Computed values

MnFeNi2 in Pmmm by revPBE (remark: doubtful: it includes the strain energy of another functional's geometry) → E$_f$ -0.03 eV atom⁻¹
CaPbTi2O6 in Pmm2 by DFT (PBEsol) → E$_f$ -2.77 eV atom⁻¹
Ta$_2$Nb$_2$MoRuN$_6$ in P-6, #174 by DFT-LDA → E$_f$ -1.15 eV atom⁻¹
Mg$_3$Sb$_2$ (magnesium antimonide) in P-3m1, #164 by r2SCAN+D3(BJ) → E$_f$ -0.48 eV atom⁻¹ [expt.: formation enthalpy = -68.1 kcal/mol]
MgF$_2$ (magnesium fluoride) in Imma, #74, started as Imma by PET-MAD-S 1.6 (machine-learned potential) → E$_f$ -3.70 eV atom⁻¹ [expt.: MgF2 (P42/mnm): formation enthalpy = -1121 kJ/mol]
Pb2ZrTiO6 in Amm2 by r2SCAN meta-GGA (remark: doubtful: it includes the strain energy of another functional's geometry) → E$_f$ -2.68 eV atom⁻¹
MnFe$_2$PdNi$_2$ in Cm, #8 by SevenNet-l3i5 (machine-learned potential) → E$_f$ -0.04 eV atom⁻¹
Sn$_2$GeSe$_3$ in P-3m1, #164 by r2SCAN meta-GGA (remark: doubtful: it includes the strain energy of another functional's geometry) → E$_f$ -0.32 eV atom⁻¹
ReSeTe in R3m, #160 by PBE+D3(BJ) → E$_f$ 0.07 eV atom⁻¹
Ti$_4$Al$_2$CN in P-3m1, #164 by DFT (PBE) → E$_f$ -0.99 eV atom⁻¹
In$_3$ScO$_6$ in R3, #146 by MACE-MPA-0+D3(BJ) (machine-learned potential) → E$_f$ -2.27 eV atom⁻¹
Li$_3$Cl$_2$Br in P-6m2, #187 by MACE-MPA-0 (machine-learned potential) → E$_f$ -1.77 eV atom⁻¹
LiHTa$_2$O$_6$ in R3, #146 by DFT (PBE) → E$_f$ -2.22 eV atom⁻¹
RhIrNiAl in R3m, #160 by r2SCAN meta-GGA (remark: doubtful: it includes the strain energy of another functional's geometry) → E$_f$ -0.22 eV atom⁻¹
TaNbMoP$_3$ in P3m1, #156 by PET-MAD-S 1.6 (machine-learned potential) → E$_f$ -0.92 eV atom⁻¹
SiP$_2$O$_7$ (silicon pyrophosphate) in P2$_1$/c, #14 by SCAN (remark: doubtful: it includes the strain energy of another functional's geometry) → E$_f$ -2.54 eV atom⁻¹
Ga$_2$AlSb$_3$ in P6$_3$mc, #186 by r2SCAN meta-GGA (remark: doubtful: it includes the strain energy of another functional's geometry) → E$_f$ -0.22 eV atom⁻¹
monoclinic ZrGeSiN4 in Cm by PET-OMAD-S (machine-learned potential) → E$_f$ -0.75 eV atom⁻¹
ordered MgSe$_{0.4}$Te$_{0.6}$ in R3m, #160 by r2SCAN meta-GGA → E$_f$ -1.20 eV atom⁻¹
Ba$_2$TiPbO$_6$ in Fm-3m, #225 by MACE-MPA-0+D3(BJ) (machine-learned potential) → E$_f$ -2.62 eV atom⁻¹
MgVHg$_6$ in P-6m2, #187 by PET-OMat-S (machine-learned potential) (remark: doubtful: it relaxed to a cell whose proportions differ from the given one's by over 8%) → E$_f$ 0.16 eV atom⁻¹
Fe3NiSi8 in Pmmm by DFT (PBEsol) → E$_f$ -0.44 eV atom⁻¹
InGaS$_3$ in C2/m, #12 by r2SCAN+D4 (remark: doubtful: it includes the strain energy of another functional's geometry) → E$_f$ -0.73 eV atom⁻¹
Cu3Sn in P63/mmc by PET-OMAD-S (machine-learned potential) → E$_f$ -0.02 eV atom⁻¹ [expt.: Cu3Sn (ε): formation enthalpy = -31 kJ/mol (298 K)]
CoNiGeSi in Pm, #6 by PET-OMat-S (machine-learned potential) → E$_f$ -0.36 eV atom⁻¹
Co$_2$PtMn in Pmmm, #47 by SevenNet-0 (machine-learned potential) (remark: not the ground state; doubtful: it relaxed to a cell whose proportions differ from the given one's by over 8%) → E$_f$ -0.04 eV atom⁻¹
TiFe$_2$Pd in P4mm, #99 by DFT (PBEsol) (remark: doubtful: it includes the strain energy of another functional's geometry) → E$_f$ -0.22 eV atom⁻¹
CePbIn$_2$O$_6$ in R32, #155 by DFT (PBE) → E$_f$ -1.86 eV atom⁻¹
scheelite-type yttrium arsenate in I4$_1$/a, #88 by DFT (PBEsol) → E$_f$ -2.48 eV atom⁻¹
PtNi$_3$GeSi$_3$ in Pm, #6 by r2SCAN meta-GGA (remark: doubtful: it includes the strain energy of another functional's geometry) → E$_f$ -0.47 eV atom⁻¹
TaC in P3m1 by rVV10 → E$_f$ 0.56 eV atom⁻¹ [expt.: TaC (Fm-3m): formation enthalpy = -0.759 eV/atom (298 K)]
NbZr3O8 in I4/mmm by DFT (PBEsol) (remark: doubtful: it includes the strain energy of another functional's geometry) → E$_f$ -3.21 eV atom⁻¹